DFT results

crystal; symmetry; theory; shear elastic modulus [GPa]; modulus of elasticity [GPa]
LiHf2N3; P-3m1; DFT (r2SCAN); 91; 227
CaAgMg2GaTe5; C2221; r2SCAN+rVV10; 8; 23
Li4CaMo3O12; I-42d; DFT (r2SCAN); 29; 76
KNbN2; Pna21; DFT (r2SCAN); 30; 76
SbAs2I9; P1; r2SCAN+rVV10; 9; 21
Na2MgI2Br2; Cmmm; r2SCAN+rVV10; 11; 27
digallium tritelluride (Ga2Te3); P42/mnm; r2SCAN+rVV10; 10; 28
ZrRuTe; F-43m; r2SCAN+rVV10; 68; 178
Cu5AuGe5BO18; P1; r2SCAN+U; 27; 71
Na4Li2RhSb4; P4/mnc; r2SCAN+rVV10; 23; 57
MgGa2TeSe3; P1; r2SCAN+rVV10; 20; 51
HgCr2O7; P21; r2SCAN+U; 8; 18
Ti8CN4; P-4m2; DFT (r2SCAN); 111; 285
CsTaW3Se2S6; P63/mmc; r2SCAN+rVV10; 23; 59
YBiAlRhO6; P-1; DFT (r2SCAN); 83; 220
Pt6Al3Ge2Si; P21; DFT (r2SCAN); 67; 177